First-principles data

| Formula | Space group | System | Functional | Result |
|---|---|---|---|---|
| Ca3PI3 | Pmm2 | - | HSE06 | theoretical smallest direct gap 3.031 eV |
| AgCuIn2Te4 | I-42m | (001)-plane biaxial strain: -2% | HSE06 | theoretical smallest direct gap 0.770 eV; ΔE vs. the undeformed cell 4.387 meV per atom; half-trace of the in-plane stress tensor (compression negative) -1.108 GPa |
| CGe2Si5 | I-42m | +1.5% shear deformation between [110] and [001] | GW (G0W0@HSE06) | theoretical smallest direct gap 0.985 eV |
| ZrGeO4 | I41/amd | -1% biaxial strain in the (001) plane | optPBE-vdW | theoretical smallest direct gap 4.154 eV |
| CuCNTe | P63mc | - | RS-DDH | theoretical smallest direct gap 2.662 eV |
| strontium fluorotitanate (SrTiF6) | R-3m | - | HSE06 | theoretical smallest direct gap 6.824 eV |
| Ru4GeSi3 | R3 | at 4 GPa | HSE06 | theoretical smallest direct gap 0.815 eV |
| Li2BaCaSb2 | P-3m1 | - | LDA | theoretical smallest direct gap 0.570 eV |
| SrPtAs2O8 | C2/m | - | QSGW | theoretical smallest direct gap 5.014 eV |
| TeP2O6F2 | P-3 | (0001)-plane biaxial strain: +1% | r2SCANh | theoretical smallest direct gap 4.942 eV |
| Hf2TiS2Se4 | P-3m1 | - | HSE06+D3(BJ) | theoretical smallest direct gap 0.376 eV |
| KZn2BO3Cl2 | R32 | (0001)-plane biaxial strain: -0.75% | HSE06 | theoretical smallest direct gap 5.934 eV; ΔE vs. the undeformed cell 0.789 meV per atom; half-trace of the in-plane stress tensor (compression negative) -0.801 GPa |